Formula  Space group  Case  Method  Remark  Energy of substitution [eV]
Ti4GaC2Se  P-6m2, #187  Nb_{Ti} defect (site 2 of 2), 1 in 16  rev-vdW-DF2  doubtful: it includes the strain energy of another functional's geometry  0.3
Ti2TaB6  P6/mmm, #191  C_{B} defect, 1 in 18  r²SCAN+SOC  doubtful  2.1
6R-tantalum disulfide  -  N_{S} defect (site 1 of 4), 1 in 16  r²SCAN+rVV10  doubtful: the cells may differ in a second way, such as a distortion that only some of them made, so their differences needn't come from the stated change  0.5
LaRu2Sb2  Cmme, #67  Pt_{Ru} defect (5-fold site), 1 in 12  HSE06 hybrid DFT  -  -1.4